DFT results

Calculations on a (101)-oriented surface of SmB2C2 in P4/mbm (film thickness 6.1 Å) with PET-OMat-S (machine-learned potential) yield a surface energy γ of 1.8 J/m2.
With r2SCAN, we obtain for the (110) surface of Tl2Pb2Se3 in C2/m (12.4 Å film) a surface energy γ of 0.3 J/m2.
With HISS, we obtain for the (10-10) surface of YNb2B6 in P6/mmm (14.1 Å film) (remark: doubtful: it includes the strain energy of another functional's geometry) a surface energy γ of 4.1 J/m2.
Calculations on a (001)-oriented surface of LaCoAl in P21/c (film thickness 10.1 Å) with SevenNet-l3i5 (machine-learned potential) yield a surface energy γ of 1.1 J/m2.
With PET-OMAD-S (machine-learned potential), we obtain for the (100) surface of TaNb2As in I-4 (10.3 Å film) a surface energy γ of 2.2 J/m2.
Calculations on the (110) surface of Mg5ZnGa4 in P4/mmm (4.7 Å film) with LDA (remark: doubtful: it includes the strain energy of another functional's geometry) yield a surface energy γ of 0.9 J/m2.
Calculations on a (100)-oriented surface of CsSbF4 in C2 (film thickness 7.5 Å) with LDA yield a surface energy γ of 0.2 J/m2.
With MACE-MPA-0 (machine-learned potential), we obtain for a (100)-oriented surface of PuPt2Si2 in P4/nmm (film thickness 4.2 Å) (remark: not the ground state) a surface energy γ of 1.2 J/m2.